First-principles data

Within r2SCAN meta-GGA, AgMg(CO3)2 (P-1) (at 300 K) is found to have a cubic anharmonicity of the forces at classical thermal amplitudes as a percentage of the harmonic term of 14, a percentage contribution of four-phonon processes to the scattering of heat-carrying phonons of 11 and a wave-like tunneling share of κL in percent of 4.
Within r2SCAN+U+rVV10, Cs3Cr2Br9 (No. 194) (T = 300 K) is found to have a cubic anharmonicity of the forces at classical thermal amplitudes as a percentage of the harmonic term of 22, a percentage contribution of four-phonon processes to the scattering of heat-carrying phonons of 12 and a wave-like tunneling share of κL in percent of 20.
Within r2SCAN+U, NiAs2O4 (No. 135) (T = 300 K) is found to have a cubic anharmonicity of the forces at classical thermal amplitudes as a percentage of the harmonic term of 15, a percentage contribution of four-phonon processes to the scattering of heat-carrying phonons of 11 and a wave-like tunneling share of κL in percent of 5.
TlBiSe2 (R-3m) (at 300 K) was studied in r2SCAN+rVV10, where its cubic anharmonicity of the forces at classical thermal amplitudes as a percentage of the harmonic term equals 24, its percentage contribution of four-phonon processes to the scattering of heat-carrying phonons equals 14 and its wave-like tunneling share of κL in percent equals 13.